Relaxed structures from a DFT study of interstitial O near the interface of amorphous SiO2 on amorphous InGaZnO4 (model 2)

They can include metastable forms and reference structures, such as a clean host or a free molecule. Learned potentials proposed many of the starting structures, and made any amorphous part.

A periodic cell (Ga20In20O150Si35Zn20), relaxed in r2SCAN:
245
Lattice="11 0 0 0 11 0 0 0 26.7144" pbc="T T T"
O 1.312 7.002 0.041
O 4.726 3.018 0.053
In 8.324 5.681 0.069
In 10.995 9.029 0.074
O 3.548 9.053 0.23
Zn 9.019 1.133 0.293
O 7.007 1.364 0.303
Zn 10.836 3.421 0.631
O 7.179 3.9 0.584
O 6.706 6.886 0.741
O 6.901 9.466 0.961
O 9.79 10.534 1.043
Ga 2.522 10.476 1.109
Zn 2.708 7.588 1.348
O 9.832 7.752 1.298
Zn 6.129 0.157 1.513
Zn 3.085 2.103 1.698
O 3.973 6.203 1.688
O 4.192 0.198 1.797
O 9.567 2.411 1.812
Zn 10.981 6.263 1.8
O 1.404 9.167 1.817
O 0.88 4.38 2.004
O 1.664 0.872 2.134
O 9.031 5.341 2.073
In 8.613 9.152 2.299
Zn 10.613 0.743 2.443
In 7.938 3.476 2.633
In 5.74 6.63 2.594
O 3.538 3.303 3.034
O 1.457 6.834 2.981
In 2.804 5.223 3.158
O 6.606 2.017 3.339
O 7.458 7.68 3.45
Ga 4.452 10.285 3.497
O 6.282 10.307 3.588
O 8.898 10.797 3.567
O 6.791 5.102 3.675
Ga 1.513 8.565 3.657
O 3.454 8.768 3.657
In 0.105 3.631 3.767
Ga 8.595 6.063 3.799
Zn 4.872 2.438 4.138
O 0.158 1.659 4.22
Zn 1.899 0.862 4.282
Ga 7.35 0.679 4.443
O 9.211 4.133 4.414
O 4.43 6.272 4.406
O 3.828 0.672 4.517
O 9.941 6.932 4.643
O 0.88 10.04 4.615
Zn 10.076 0.135 5.142
O 1.557 4.653 5.071
Zn 6.878 8.677 5.088
Ga 5.748 5.191 5.332
Ga 3.683 7.729 5.42
O 8.626 1.394 5.637
O 1.764 7.814 5.56
O 4.581 3.689 5.651
O 5.01 9.055 5.867
Ga 2.758 3.654 6.15
O 8.212 9.629 6.122
O 6.156 1.006 6.188
In 0.208 6.368 6.15
O 6.62 6.773 6.151
O 2.356 1.835 6.301
In 9.042 3.293 6.414
O 7.055 4.261 6.404
In 4.288 0.105 6.528
Ga 1.068 9.506 6.467
O 10.971 0.008 6.922
O 3.94 6.736 7.024
O 9.536 5.317 7.208
Zn 7.851 0.431 7.287
Zn 6.145 2.738 7.262
Ga 7.724 5.832 7.333
O 2.678 9.913 7.261
Ga 0.882 1.51 7.428
O 10.885 3.045 7.429
Zn 5.533 7.806 7.462
O 10.841 8.367 7.463
Ga 9.015 8.871 7.565
O 2.795 4.154 7.908
O 8.027 2.296 8.128
O 1.047 6.128 8.185
Ga 2.953 5.997 8.361
O 8.181 7.442 8.373
O 4.412 0.645 8.587
Zn 10.975 4.535 8.685
O 8.359 10.16 8.785
Zn 3.325 2.538 8.871
O 5.39 3.09 8.999
O 5.401 8.792 9.024
O 1.66 1.449 9.099
O 7.17 5.272 9.073
Ga 0.634 7.842 9.23
In 3.512 9.741 9.179
O 2.552 7.771 9.553
Ga 8.584 2.713 9.813
O 4.151 5.784 9.808
Ga 8.698 6.187 9.82
Ga 5.633 4.672 9.919
O 0.484 9.595 10.043
Zn 9.816 10.59 10.023
O 9.946 1.523 10.169
O 9.467 4.395 10.174
O 10.314 7.077 10.247
In 7.027 8.961 10.273
In 5.273 1.365 10.42
Ga 0.677 2.006 10.525
O 3.682 2.658 10.849
O 1.026 3.823 10.847
O 7.338 2.163 11.102
Ga 3.674 7.095 11.133
O 3.468 10.611 11.064
O 7.862 7.138 11.184
O 6.079 10.633 11.299
O 8.716 9.747 11.522
Ga 2.725 3.923 11.667
O 5.892 4.752 11.753
In 1.548 10.124 11.752
Zn 10.558 4.681 11.924
O 5.283 7.875 11.857
O 0.892 1.111 12.106
O 2.97 5.694 12.244
In 9.641 7.955 12.253
O 2.689 8.276 12.285
In 7.616 0.4 12.438
Zn 6.91 3.4 12.673
In 4.389 9.657 12.744
In 6.668 6.428 12.772
O 10.759 6.307 12.864
Zn 1.449 7.051 13.175
O 0.291 9.064 13.312
O 2.589 3.419 13.439
O 6.178 1.841 13.488
O 8.063 4.739 13.548
O 10.327 3.465 13.617
O 8.146 7.584 13.841
O 2.43 10.498 13.808
O 8.964 0.703 13.864
In 0.943 2.106 13.898
O 5.596 10.476 14.185
In 3.456 5.083 14.271
O 5.267 6.226 14.421
Si 1.129 9.856 14.495
Si 9.161 4.096 14.586
Si 5.606 0.991 14.756
O 0.159 0.07 15.009
O 2.157 6.505 15.087
O 4.151 1.538 15.234
Si 9.517 10.97 15.157
O 8.292 3.022 15.443
Si 8.154 8.099 15.374
O 8.977 9.475 15.364
O 4.014 8.238 15.639
O 1.63 2.469 15.745
Si 5.287 7.238 15.723
O 9.845 5.006 15.768
O 6.588 8.153 15.816
O 1.427 8.918 15.77
O 6.59 1.141 16.051
Si 3.158 2.408 16.145
Si 2.508 7.763 16.067
O 3.866 3.984 16.169
O 9.181 0.776 16.507
Si 7.977 1.846 16.499
O 8.832 7.21 16.524
O 5.079 6.219 16.971
Si 9.392 5.821 17.098
Si 4.651 4.735 17.437
O 2.533 7.491 17.646
O 3.168 1.933 17.677
O 5.93 3.885 17.839
O 7.967 2.398 18.016
O 8.255 5.043 17.951
O 10.56 6.173 18.165
O 0.75 0.756 18.425
Si 7.396 3.808 18.53
O 3.658 4.791 18.683
Si 2.025 1.743 18.798
Si 2.583 7.88 19.217
O 1.4 3.155 19.277
O 9.869 9.752 19.278
O 2.99 9.418 19.48
Si 10.856 0.031 19.584
Si 10.852 6.521 19.729
O 1.146 7.48 19.817
O 2.901 1.048 19.976
O 3.672 7.007 20.017
O 7.327 3.814 20.138
Si 3.795 5.413 20.182
O 9.921 1.114 20.371
O 0.094 5.107 20.505
O 9.693 7.406 20.456
Si 2.564 10.575 20.543
Si 9.291 8.968 20.626
Si 1.238 3.963 20.671
O 0.965 10.489 20.65
O 5.226 5.167 20.822
O 2.622 4.729 21.046
O 7.7 9.022 20.992
Si 6.501 4.393 21.408
Si 9.382 0.572 21.812
O 0.97 2.843 21.807
O 7.759 0.509 21.916
O 9.823 9.963 21.855
O 3.206 10.449 21.991
O 7.398 5.432 22.225
O 5.949 3.194 22.341
Si 7.243 9.979 22.255
O 5.654 9.82 22.371
O 10.014 1.51 22.962
Si 4.394 10.552 23.057
Si 0.448 2.239 23.203
O 4.869 1.05 23.423
O 9.666 4.981 23.429
O 8.814 7.376 23.372
Si 8.284 5.843 23.511
Si 5.348 2.56 23.68
O 7.865 9.709 23.737
O 1.359 1.165 24.027
O 4.01 3.331 24.239
O 0.489 3.447 24.265
O 0.977 5.969 24.386
Si 8.883 8.628 24.4
O 3.845 9.844 24.393
Si 10.797 4.864 24.552
O 10.331 9.122 24.844
O 6.464 2.69 24.86
O 7.54 5.566 24.889
O 3.235 7.298 24.971
Si 2.088 6.29 25.52
O 5.607 8.366 25.513
Si 4.019 8.646 25.453
Si 1.204 1.198 25.658
Si 3.47 3.428 25.754
O 8.181 8.133 25.804
O 2.775 4.859 25.99
O 10.225 4.859 26.092
O 10.797 1.778 26.214
O 2.41 2.245 26.244
O 1.521 10.729 26.249
Si 6.36 2.776 26.479
Si 6.779 8.264 26.595

A periodic cell (Ga40In40O301Si70Zn40, charge +2, net moment 2 μB), relaxed in HSE06:
491
Lattice="11 11 0 -11 11 0 0 0 26.7144" pbc="T T T"
O -4.024 12.37 0.04
In -2.697 16.692 0.02
In -2.527 5.815 0.08
O -7.462 9.032 0.091
Zn -1.953 12.108 0.149
In 0.012 20.016 0.105
O 3.563 8.987 0.162
Zn 9.074 12.169 0.245
O 7.042 12.465 0.181
O -3.665 3.944 0.527
O -3.763 14.86 0.473
Zn -0.321 3.579 0.592
Zn -0.304 14.492 0.614
O -4.247 6.871 0.72
O 6.655 6.88 0.745
Zn -5.125 11.08 0.827
O -4.194 9.42 0.857
O 6.866 9.468 0.899
O -1.231 10.496 0.908
Zn 5.938 11.145 0.935
O 9.796 10.58 1.015
Ga -8.394 10.482 1.083
Ga 2.588 10.518 1.089
Zn 2.664 7.517 1.22
O -1.24 7.758 1.173
Zn 2.691 18.54 1.207
Zn 2.079 2.483 1.441
O -1.197 18.889 1.413
O -1.519 13.333 1.715
Zn 2.324 13.595 1.709
O 4.002 17.255 1.709
O -1.348 2.482 1.841
O 3.899 6.131 1.816
O 1.454 9.193 1.776
O -6.71 10.964 1.784
O 4.275 11.027 1.764
O 1.495 20.173 1.801
O 0.946 15.074 2.031
O -1.989 16.341 2.036
O 1.269 4.055 2.132
O -1.852 5.32 2.094
In -2.465 9.163 2.137
O 1.678 11.853 2.147
O -9.263 11.828 2.186
In 8.517 9.259 2.297
Zn -0.357 11.722 2.347
O -6.18 14.652 2.261
Zn -0.264 17.516 2.334
Zn -0.324 6.642 2.403
O -6.882 13.699 2.414
Zn -0.393 0.69 2.478
In -3.065 14.448 2.549
In -3.085 3.446 2.577
In -5.234 6.661 2.574
In 5.71 6.686 2.606
O 1.458 6.933 2.936
O 1.527 17.837 2.926
O 3.494 14.354 2.973
In 2.886 16.284 3.218
In 2.766 5.426 3.413
O -3.487 7.643 3.41
O 7.459 7.665 3.448
O -4.28 12.988 3.4
O 6.632 13.048 3.383
Ga -6.386 10.281 3.49
Ga 4.589 10.315 3.462
O -1.882 10.686 3.454
O 8.942 10.848 3.549
O -4.217 5.083 3.632
Ga 1.655 8.68 3.62
O -4.25 16.099 3.64
Ga 1.671 19.588 3.632
O -7.434 8.786 3.743
O 3.542 8.823 3.726
In 0.035 3.568 3.76
Ga -2.492 5.971 3.839
O -4.574 10.192 3.766
O 6.384 10.23 3.762
Ga -2.524 17.01 3.788
In 0.096 14.644 3.863
Zn 4.822 13.44 4
Ga -3.371 11.565 4.14
O 0.209 1.62 4.213
O 0.156 12.656 4.189
Zn -9.034 11.796 4.321
Zn 1.947 11.889 4.277
O -1.833 4.077 4.399
O 4.447 6.39 4.438
O -0.936 6.748 4.439
O -1.87 15.03 4.355
O 4.471 17.293 4.418
O -0.914 17.656 4.386
O 3.899 11.665 4.503
Ga 7.364 11.707 4.459
O 0.963 10.062 4.637
O -7.072 11.608 4.569
O 0.945 21.01 4.61
Zn -5.69 13.121 4.759
O 1.563 4.615 4.996
Zn -4.09 8.661 5.109
Zn 6.901 8.716 5.112
Zn -0.828 11.147 5.149
O -6.648 14.788 5.106
O 1.558 15.676 5.076
Zn 10.085 11.101 5.162
Ga -5.3 16.188 5.298
Ga 5.747 16.165 5.325
Ga -7.27 7.738 5.472
O 1.789 7.799 5.535
Ga 3.717 7.825 5.513
O 1.793 18.782 5.53
O -2.437 12.283 5.585
O 4.572 14.69 5.568
O 8.656 12.377 5.657
O -5.947 9.037 5.99
O 5.074 9.061 5.984
Ga 2.754 3.608 6.098
O -4.348 6.749 6.11
O 6.647 6.714 6.115
O -2.713 9.592 6.106
O 8.333 9.576 6.102
Ga 2.784 14.654 6.129
In 0.238 17.359 6.106
In 0.195 6.43 6.175
O 6.209 11.988 6.24
O 2.345 12.846 6.237
O -8.657 12.813 6.263
In -2.036 14.223 6.344
In -1.964 3.275 6.421
O -3.943 4.247 6.401
O -5.024 12.192 6.41
O -4.127 15.175 6.429
Ga 1.117 9.513 6.479
In 4.345 11.1 6.524
Ga 1.083 20.479 6.462
In -6.729 11.007 6.627
O -10.99 10.992 6.91
O 0.019 10.999 6.933
O 3.981 6.736 7.04
O -1.524 16.273 7.037
O 3.963 17.709 7.046
O -1.459 5.344 7.112
O 2.74 9.872 7.244
Zn -3.187 11.384 7.221
Ga -3.272 5.82 7.322
O -8.329 9.827 7.307
Zn 7.895 11.402 7.307
Zn 6.189 13.709 7.284
O -0.146 14.038 7.283
Ga -3.315 16.758 7.326
Ga 0.864 1.521 7.409
O -0.087 3.087 7.359
O -0.128 8.341 7.433
Ga 0.894 12.539 7.401
O -0.15 19.332 7.43
Zn -5.436 7.753 7.517
Zn 5.604 7.764 7.5
Ga -1.956 8.867 7.58
Zn -4.771 13.729 7.618
Ga -1.977 19.82 7.593
O 3.006 4.137 7.811
O 2.813 15.153 7.878
O -2.896 13.285 8.125
O 8.069 13.296 8.14
O 1.019 17.099 8.139
O 1.085 6.069 8.153
O -2.805 7.43 8.331
O -2.822 18.363 8.324
Ga 2.992 5.98 8.361
Ga 2.936 16.984 8.368
Zn -0.105 15.525 8.544
O 4.433 11.624 8.585
Zn -0.072 4.54 8.687
O -6.685 11.59 8.676
O 8.373 10.111 8.79
O -2.639 10.159 8.76
Zn -7.69 13.535 8.899
Zn 3.352 13.566 8.882
O 5.408 14.088 8.998
O -3.86 5.314 9.051
O 5.426 8.749 9.065
O -5.593 8.756 9.078
O -9.384 12.516 9.075
O 1.683 12.513 9.056
O -3.848 16.218 9.078
Ga 0.66 7.823 9.246
In -7.497 9.658 9.238
In 3.556 9.716 9.175
Ga 0.626 18.841 9.228
O -5.614 14.008 9.27
O 2.562 7.741 9.534
O 2.524 18.719 9.544
Ga -2.412 2.697 9.841
O 4.15 5.757 9.835
Ga -2.338 6.218 9.821
Ga -2.342 13.706 9.831
O 4.128 16.762 9.823
Ga -2.322 17.192 9.818
Ga 5.63 15.674 9.917
O 0.509 9.579 10.023
Zn -1.156 10.59 9.992
Ga -5.358 15.668 10.021
O 0.512 20.605 10.041
O -1.569 4.409 10.14
Zn 9.81 10.574 10.05
O -0.968 12.516 10.084
O -1.478 15.418 10.084
O -1.046 1.515 10.183
O -0.702 7.077 10.201
O -0.735 18.139 10.213
In -3.962 9.02 10.288
In 6.994 8.964 10.353
In 5.284 12.359 10.412
Ga 0.735 12.997 10.532
Ga 0.681 2.007 10.553
In -5.97 12.246 10.6
O 0.972 3.837 10.856
O -7.503 13.599 10.901
O 3.721 13.657 10.854
O 1.067 14.788 10.912
O 3.462 10.573 11.05
O -7.503 10.551 11.132
O 7.334 13.154 11.109
Ga 3.675 7.087 11.155
O -3.16 7.184 11.175
O -3.491 13.226 11.179
Ga 3.667 18.044 11.176
O -3.164 18.122 11.183
O -4.869 10.665 11.303
O 6.073 10.653 11.313
O 8.689 9.743 11.537
O -2.254 9.768 11.491
Ga 2.649 3.947 11.709
In 1.548 10.109 11.747
Ga 2.756 14.889 11.714
O 5.929 15.771 11.733
In -9.466 10.116 11.778
O -5.112 15.762 11.831
Zn -0.485 4.694 11.936
O -5.764 7.853 11.926
O 5.277 7.884 11.882
Zn -0.406 15.665 11.91
O 0.909 1.109 12.128
O 0.912 12.097 12.109
O 2.966 5.699 12.261
In -1.377 7.981 12.256
O 2.68 8.273 12.274
O 2.985 16.658 12.285
In -1.381 18.954 12.254
O 2.64 19.241 12.264
In -3.328 11.461 12.391
In 7.592 11.405 12.474
Zn -4.043 14.4 12.707
Zn 6.896 14.405 12.683
O -0.255 6.345 12.816
In -4.334 6.438 12.779
In 4.361 9.658 12.762
O -0.257 17.315 12.806
In -4.332 17.436 12.812
In -6.682 9.561 12.87
Zn 1.43 7.072 13.206
Zn 1.426 18.022 13.202
O 0.296 9.07 13.306
O 0.263 20.059 13.31
O -4.864 12.817 13.428
O 2.522 3.471 13.477
O 6.184 12.843 13.505
O 2.639 14.389 13.477
O -0.7 3.467 13.612
O -2.943 4.744 13.553
O -0.641 14.464 13.607
O -2.902 15.756 13.56
O -2.865 7.603 13.829
O -8.587 10.435 13.819
O 2.429 10.492 13.796
O -2.867 18.612 13.834
In 0.908 2.127 13.914
O -2.052 11.668 13.877
O 8.976 11.713 13.854
In 0.965 13.106 13.903
O -5.469 10.473 14.208
O 5.595 10.484 14.168
In 3.447 5.104 14.293
In 3.463 16.068 14.31
O -5.725 6.203 14.43
O 5.259 6.234 14.434
Si 1.126 9.868 14.49
Si 1.096 20.83 14.504
Si -1.855 4.098 14.594
Si -1.802 15.098 14.579
Si -5.417 11.997 14.727
Si 5.611 11.987 14.767
O -10.85 11.057 15.011
O 0.152 11.074 15.002
O 2.164 6.539 15.086
O 2.149 17.486 15.083
Si -1.488 10.954 15.169
Si 9.509 10.986 15.158
O -6.861 12.572 15.204
O 4.165 12.533 15.252
Si -2.856 8.098 15.37
O -2.002 9.452 15.376
O 8.939 9.507 15.356
O -2.668 14.008 15.408
Si -2.842 19.113 15.373
O -2.722 3.033 15.456
O -7 8.217 15.588
O 4.028 8.254 15.636
O 1.615 2.441 15.75
Si -5.715 7.232 15.716
Si 5.287 7.241 15.738
O 1.651 13.451 15.749
O -1.146 5.008 15.752
O 6.603 8.128 15.842
O -4.426 8.161 15.795
O 1.436 8.938 15.763
O -1.114 16.003 15.754
O 1.401 19.882 15.766
O -4.418 12.174 16.002
Si 2.52 7.794 16.068
O 6.603 12.124 16.052
Si -7.856 13.411 16.137
Si 2.502 18.748 16.055
O 3.835 3.993 16.166
Si 3.173 13.406 16.157
O 3.877 14.984 16.184
O -2.204 7.185 16.506
O -1.844 11.758 16.511
O 9.19 11.8 16.503
Si -3.026 12.851 16.469
Si 7.973 12.852 16.509
O -2.096 18.234 16.477
O -5.928 6.232 16.968
O 5.058 6.221 16.97
Si -1.596 5.82 17.083
Si -1.595 16.83 17.065
Si 4.622 4.741 17.433
Si 4.662 15.748 17.446
O 2.545 7.534 17.643
O 2.556 18.489 17.629
O -7.835 12.928 17.664
O 3.197 12.949 17.69
O -5.105 14.887 17.836
O 5.951 14.916 17.84
O -2.796 16.076 17.836
O -2.702 5.027 17.948
O -3.046 13.43 17.973
O 7.952 13.396 18.025
O -0.42 6.2 18.125
O -0.466 17.144 18.175
O 0.74 0.768 18.42
O 0.795 11.779 18.424
Si -3.588 3.82 18.53
Si -3.615 14.845 18.467
O 3.621 4.825 18.665
O 3.675 15.818 18.691
Si -8.982 12.751 18.781
Si 2.058 12.767 18.811
Si 2.581 7.923 19.211
O -1.08 9.776 19.24
Si 2.576 18.898 19.193
O 1.406 3.168 19.252
O 1.433 14.177 19.285
O -1.139 20.761 19.274
O -8.023 9.439 19.435
O 3.008 9.452 19.48
Si 10.85 11.037 19.573
Si -0.103 11.051 19.571
Si -0.137 6.552 19.687
Si -0.146 17.529 19.721
O 1.135 7.533 19.786
O 1.13 18.508 19.766
O 3.646 7.038 20.021
O -8.11 12.059 19.961
O 2.932 12.076 19.988
O 3.652 18.04 20.019
O -3.649 3.861 20.134
O -3.618 14.913 20.072
Si 3.785 5.448 20.157
Si 3.81 16.453 20.182
O -1.046 12.129 20.349
O -1.087 1.114 20.363
O -1.31 7.423 20.403
O 0.122 5.143 20.462
Si -8.445 10.582 20.508
Si 2.589 10.604 20.547
O 0.133 16.134 20.512
O -1.299 18.414 20.454
Si 1.252 3.991 20.633
Si -1.687 8.989 20.564
O -10.04 10.495 20.633
Si -1.702 19.973 20.62
O 0.992 10.522 20.655
Si 1.274 14.991 20.672
O -5.758 16.233 20.736
O 5.258 16.25 20.793
O -3.281 9.061 20.905
O 2.638 4.736 21.033
O 7.712 9.018 21.003
O 2.659 15.748 21.055
Si -4.494 15.449 21.318
Si 6.498 15.432 21.384
O 0.959 2.878 21.771
O -1.168 9.962 21.812
Si -1.579 11.575 21.781
Si 9.387 11.57 21.802
O 0.996 13.877 21.808
O 9.828 9.966 21.851
O -3.2 11.536 21.877
O 7.772 11.501 21.94
O -7.797 10.44 21.953
O 3.234 10.476 21.994
Si -3.732 10.008 22.169
O -5.079 14.199 22.154
O -3.653 16.469 22.213
O -3.631 5.43 22.272
O -5.322 9.866 22.254
Si 7.265 9.97 22.266
O 5.899 14.214 22.253
O 5.677 9.835 22.378
O -0.98 1.52 22.943
O -0.928 12.475 22.947
Si -6.572 10.578 22.964
Si 4.43 10.599 23.043
Si 0.443 2.265 23.153
Si 0.476 13.253 23.188
O -2.173 7.383 23.336
O -6.117 12.079 23.33
O -1.331 4.987 23.393
O 4.916 12.087 23.416
O -1.415 15.935 23.414
O -2.155 18.356 23.4
Si -2.703 5.857 23.512
Si -5.652 13.599 23.51
Si -2.76 16.847 23.496
Si 5.353 13.613 23.623
O -3.148 9.711 23.664
O 7.873 9.679 23.755
O -9.644 12.194 23.986
O 1.43 12.232 24.029
O -7.006 14.363 24.055
O 0.487 3.458 24.232
O 1.008 5.989 24.227
O 4.011 14.364 24.192
Si -2.121 8.651 24.334
O -7.05 9.889 24.335
O 0.442 14.451 24.256
O 0.908 16.972 24.298
O 3.907 9.928 24.409
Si -2.103 19.61 24.417
Si -0.165 4.899 24.47
Si -0.256 15.864 24.507
O -4.492 13.779 24.643
O 3.288 7.35 24.764
O -0.681 9.141 24.798
O 6.511 13.803 24.757
O 3.176 18.346 24.753
O -3.368 5.611 24.934
O -3.523 16.599 24.869
O -0.683 20.137 24.898
Si 2.123 6.378 25.328
Si -6.999 8.624 25.319
O -5.433 8.228 25.426
Si 4.045 8.656 25.373
Si 2.046 17.359 25.375
O 5.633 8.353 25.455
Si 1.227 1.261 25.601
Si 3.513 3.527 25.577
O -2.841 8.173 25.739
Si 1.277 12.281 25.651
Si 3.524 14.542 25.715
O 2.835 4.962 25.837
O -2.802 19.078 25.827
O 2.793 15.969 25.897
O -0.682 4.954 26.036
O -0.822 15.889 26.049
O -8.587 13.384 26.149
O -0.141 1.858 26.243
O 1.612 10.814 26.242
O -0.14 12.809 26.223
O -9.412 10.843 26.263
O 2.444 13.38 26.257
Si -4.597 13.836 26.255
Si 6.429 13.921 26.371
O 1.365 7.141 26.533
Si -4.259 8.191 26.494
O -6.203 14.128 26.512
Si 6.769 8.23 26.56
O 1.315 18.127 26.595
In 0.051 9.025 26.702
O 4.829 14.22 26.671
